Calculated properties

crystal; space group; case; method; remark; result
[In(C2H8N2)3]³⁺ complex in water; -; "octahedral, singlet, ligand bound by 6 amine N; ligand, in any protonation state: ethylenediamine"; ωB97M-V/SMD//B3LYP-D4 with no outer waters; -; In–ligand Wiberg bond order (amine N donor) 0.36
aqueous-phase reaction between Br2 and Al(OH)2(NH2)(H2O) forming NH2Br and AlBr(OH)2(H2O); -; undissociated molecules at 1 mol/L in pure water, no explicit solvent; DLPNO-CCSD(T)/CBS//B3LYP-D4 plus ωB97M-V/SMD solvation; checked against only a few measurements; Gibbs free energy of reaction at 25 °C 38.4 kJ mol⁻¹
near-interface oxygen vacancy in a-ZrO2/a-SiO2; -; 4.7 Å into the amorphous ZrO2 from interface 2, at a site bonded to 2 Zr; HSE; one site in one model; "total spin magnetization in charge state +1 1 μ_B; d(Zr–Zr), shortest across the vacancy in the +1 charge state 4.62 angstrom; largest Hirshfeld-projected spin on any one atom, an Zr atom, charge state +1 0.53 μ_B"
adsorbate-free Ir(111) surface; -; ordered monolayer of the phosphonic acid C7H9O3P (R-PO(OH)2 → RPO3H* + ½ H2, R = benzyl); optB88-vdW on rev-vdW-DF2 geometries; this kind of calculation missed its lab check; coverage Γ of lowest E per molecule (tested at 3.93, 4.49 and 5.24) 3.93 molecules/nm²
gas-phase dissociative electron attachment e⁻ + PH(NEtMe)2 → P(NEtMe)2 + H⁻; -; -; PBE0-D3(BJ)//ωB97X-D3(BJ); not checked against measurements; thermodynamic threshold energy at 0 K 2.51 eV
cubic boron nitride; -; S–vacancy defect pair (S_N–Vac_B), in its lowest form at each charge; r²SCAN; not checked against measurements; "ε(2−/−) − Ev 2.88 eV; dε(-1/-2)/dP, referenced to the VBM 16 meV/GPa; rate of change with pressure of EC − ET for the (-1/-2) level -12 meV/GPa"
zinc-blende ZnS; F-43m; Ni substitutional on Zn, net spin 2 μB at charge 0 and 1 μB at charge -1; r2SCAN + one-dimensional multiphonon theory with HSE06 coupling; "other routes probably dominate; such values missed their lab check badly, and real capture can be far faster"; direct multiphonon-emission cross section for conduction-band electron capture at 300 K, q = 0 4e-21 cm²
amorphous indium zinc oxide with an atomic In:Zn ratio of 1:2; -; "O atom (bonded to 2 In and 2 Zn; 3.20 Å from the defect) at an O vacancy (charge +2; the missing O was bonded to 2 In and 1 Zn; nearest metals In at 2.1 Å, Zn at 2.2 Å, In at 2.3 Å, Zn at 2.6 Å and Zn at 3.2 Å)"; LAK on r2SCAN geometries; "such values missed their lab check; a learned potential made the glass"; ¹⁷O QCC (C_Q) -3.93 MHz
amorphous HfO2 with a surface OH density of 6.7 nm⁻²; -; "band of the rock of CH3 bonded to Si (the highest in wavenumber of 3 such; 3 modes per cell) at the reacting site after the step O-H* + SiMe3(NMe2) → O-SiMe3* + HNMe2, 1.2 nm² cell"; r2SCAN+rVV10; "such values missed their lab check in r2SCAN+rVV10; one small patch, and a learned potential made the glass; the product may have lower forms"; "intensity-weighted mean harmonic frequency 844 cm-1; harmonic frequency with H replaced by D 724 cm-1"
clean rutile SnO2 (110) surface; -; ordered monolayer of the carboxylic acid C13H23F3O2 (R-COOH → RCOO* + H*, R = 12,12,12-trifluorododecyl, H* on a surface anion); rev-vdW-DF2; "this kind of calculation missed its lab check; sensitive to the slab's thickness; at one density or more, not every molecule is bonded to the surface; at one density or more, protons moved, so the layer isn't quite the equation's product"; coverage Γ of lowest E per molecule (tested at 2.33, 3.11 and 4.66) 2.33 molecules/nm²
ordered Hf0.5Zr0.5O2; Pc; Al–Y defect pair (Al_Hf–Y_Hf), polar orthorhombic phase, Hf and Zr in alternate (001) planes, charge -1, spin 1/2, about C1 symmetry, nucleus: Zr with 7 O at 2.02 to 2.33 Å, 2.33 Å from the atom with the most spin; PBEsol on HSE06 geometries; "this charge is never the stable one; the isotropic part is numerically unsure by about 3 MHz; the isotropic part lacks core polarization"; ⁹¹Zr isotropic hyperfine coupling constant 4.13 MHz
molybdenum; Im-3m; periodically ordered alloy containing 1 Fe_Mo per 16 Mo lattice sites, neutral Mo15Fe cell of symmetry Pm-3m, in tension along [100], other stresses relaxed; r²SCAN; -; "transverse strain ε⊥ orthogonal to [010] and the load under an applied tensile strain of 12.5% -3.4 %; transverse strain ε⊥ orthogonal to [010] and the load under an applied tensile strain of 13.8% -3.9 %; transverse strain ε⊥ orthogonal to [010] and the load under an applied tensile strain of 15% -4.5 %"